Computed values

compound & symmetry & method & result \\
\hline
L12 Pt3In & Pm-3m & r2SCAN & ΔHf -0.43 eV atom⁻¹ \\
tetragonal LiScHfZrO6 & I-4, #82 & SevenNet-l3i5 (machine-learned potential) & volume 12.7 Å³/atom \\